DFT results

We ran r²SCAN on an In atom (bonded to 7 O; to 6 O without the defect; 3.46 Å from the defect) at an O vacancy holding two H (charge 0; as two H on metals; the missing O was bonded to 4 In; nearest metals In at 2.1 Å, In at 2.2 Å, In at 2.6 Å, In at 2.6 Å and In at 3.5 Å) in non-crystalline In-Ga oxide of metal composition In:Ga = 2:1 (remark: not checked against measurements; a learned potential made the glass; with the core hole its sign may differ) and found that its initial-state In 1s binding-energy shift (relative to its element's mean in the defect-free film) is 0.02 eV and its initial-state In 1s binding-energy shift (relative to the same atom without the defect) is 0.00 eV.

When a free-standing (100) film of 6 cation layers cut from antipolar orthorhombic (Pbca) Hf0.5Zr0.5O2 (indexed on a 10.0 × 5.2 × 5.1 Å cell, Hf and Zr in alternate planes, with 3 H2O taken up on each face per 27 Å² cell) is calculated with HSE06 on r²SCAN+rVV10 geometries (remark: the same calculation in r2SCAN+rVV10 missed its lab check), the surface energy (mean of both faces, relative to the crystal and free H2O at 0 K) is -0.3 J/m² and the energy change from the bare film (per H2O taken up, negative if favorable) is -1.184 eV.

When (3-aminopropyl)triethoxysilane adsorbed on Si0.5Ge0.5(100)-(2×1), with one H on each dimer atom (molecular adsorption, coverage 0.41 nm⁻²) is calculated with r²SCAN+rVV10 (remark: one random arrangement of the alloy), the deformation energy of the surface is 0.01 eV, the deformation energy of the adsorbate is 0.01 eV, the interaction energy of the deformed adsorbate and surface is -0.70 eV and the nonlocal dispersion term of the adsorption energy is -0.44 eV.

We ran PBEsol (partly with r²SCAN force constants) + T-matrix and Boltzmann transport on Zn at the B position in cubic BAs (No. 216) (defect charge -1, conc. 1E20 cm-3, temp. 300 K, relaxation-time approx., w/o free-carrier scattering) (remark: the same calculation in r2SCAN missed its lab check on dopants that give free carriers) and found that its phonon frequency (below which 50% of the heat is carried) is 3.8 THz and its phonon mean free path (below which 50% of the heat is carried) is 220 nm.

We ran HSE06 on Fe on Ga's site in β-Ga2O3 (C2/m) (charge +1, spin 2, on the Ga site with 6 O at a mean 2.00 Å, about C1 symmetry, nucleus: Ga with 6 O at 1.92 to 2.15 Å, 3.11 Å from the atom with the most spin) (remark: the ground state is unsure; the isotropic part lacks core polarization) and found that its principal ⁶⁹Ga hyperfine value (smallest in size) is 4.94 MHz, its principal ⁶⁹Ga hyperfine value (middle in size) is 5.10 MHz and its principal ⁶⁹Ga hyperfine value (largest in size) is 7.49 MHz.

When the etch step (*Si)3SiF + MeOH(g) → (*Si)3Si(OCH3) + HF(g) (MeOH replacing F) on Si(111) with a monolayer of F (one on each outermost Si atom) (1.15 nm² supercell) is calculated with HSE06-D3(BJ)//r²SCAN+rVV10 (remark: not checked against measurements), the adsorption energy before reaction (negative if bound) is -0.27 eV, the reaction energy (from the separated reactants to the separated products) is 0.05 eV, the reaction energy (from the separated reactants to the adsorbed products, before desorption) is -0.09 eV and the desorption energy of the gaseous product is 0.14 eV.

When a pair of neutral B and Ga atoms in vacuum (lowest electronic state found, head-on collision, vs. center-of-mass energy) is calculated with scalar-relativistic MP2 (remark: not checked against measurements), the distance of closest approach (at 1000 eV) is 0.3323 Å and the distance of closest approach (at 3000 eV) is 0.2029 Å.

We ran r²SCAN on an excess oxygen atom in a-Ir45Ta55 (not ZPE-corrected, mean across cells) (remark: not checked against measurements; a site's energy may be too low, if the glass itself settled; a learned potential made the glass) and found that its solution energy at the most stable site (per atom, from triplet O2 gas) is -3.72 eV.

When the gas-phase dissociation PBr3 → PBr2 + Br is calculated with PBE0-D3(BJ)//ωB97X-D3(BJ) (remark: not checked against measurements), the bond dissociation energy at 0 K is 2.57 eV.

We ran HSE06 on r²SCAN geometries on an added Mg atom in a-AlN (E_F = E_CBM − E_g/2) (remark: not checked against measurements; a learned potential made the glass) and found that its most stable charge state is 2 e.

We ran HSE06-D3//r²SCAN+rVV10 on EtSH adsorbed on amorphous SiO2 with 4.1 F per nm² (molecular adsorption, coverage 0.69 nm⁻²) (remark: not checked against measurements; one small patch, and a learned potential made the glass; the surface is metastable, as it has a lower form) and found that its adsorption energy (negative if bound) is -0.53 eV.

When the aqueous reaction HF + Si(OH)2(NH2)2 → NH3 + SiF(OH)2(NH2) (undissociated molecules at 1 mol/L in pure water, no explicit solvent) is calculated with r²SCAN-D4/SMD//B3LYP-D4 (remark: checked against only a few measurements; the continuum hydrates HF too weakly), the Gibbs energy of reaction at 25 °C is -90.5 kJ/mol.

We ran RPBE//r²SCAN+rVV10 on the reaction SiMe3(NMe2) → SiMe3* + NMe2* (with further changes of bonds; SiMe3(NMe2) = (dimethylamino)trimethylsilane) on bare C54 TiSi2(001) surface (1.57 nm² surface unit cell) (remark: r2SCAN+rVV10 missed its lab check on barriers; includes a rearrangement of the surface; the slab has a lower form) and found that its activation barrier (from the adsorbed state) is 1.02 eV.

We ran HSE06 on Al/Ta co-substituted Pca2₁ ZrO2 (Al on 3.12% of cation sites, Ta on 3.12% of cation sites) (0 GPa, Zr30AlTaO64 quasirandom supercell, single configuration) (remark: not checked against measurements) and found that its lattice constant a is 5.271 Å, its lattice constant b is 5.039 Å and its lattice constant c is 5.069 Å.

When the etch step (*N)2(*NH)SiF + HF(g) → (*N)2SiF2···*NH2 (HF adding across the Si-N back bond (to *NH)) on OH/NH-terminated β-Si3N4(0001) (6.0 OH/nm², 6.0 NH/nm²) (1.50 nm² supercell) is calculated with RPBE//r²SCAN+rVV10 (remark: not checked against measurements; the surface is metastable, as it has a lower form), the adsorption energy before reaction (negative if bound) is -0.08 eV and the reaction energy (from the separated reactants to the product) is 0.89 eV.

We ran one-shot HSE06 on r²SCAN+rVV10 orbitals and geometries on a free-standing (100) slab of tetragonal (P42/nmc) ZrO2 with 8 cation layers (Miller indices referred to a 3.6 × 3.6 × 5.2 Å cell, 4 H2O adsorbed per 37 Å² surface cell on each side) (remark: not checked against measurements) and found that its energy relative to the bulk monoclinic (P21/c) phase and free H2O at 0 K is -9.1 meV per cation and its energy of the crystal that it was cut from relative to the bulk monoclinic (P21/c) phase is 96.6 meV per cation.